First-principles data

LAK on r2SCAN geometries gives a Ga atom (bonded to 5 O; to 4 O without the defect; 2.10 Å from the defect) at an O vacancy (charge +2; the missing O was bonded to 1 In, 1 Ga and 1 Zn; nearest metals Ga at 2.1 Å, In at 2.5 Å, Zn at 2.5 Å, In at 3.3 Å and Ga at 3.4 Å) in amorphous InGaZnO4 of low density (4.75 g/cm³) (remark: such values missed their lab check; a learned potential made the glass) a ⁷¹Ga quadrupole coupling C_Q (eQV_zz/h) of -19.1 MHz.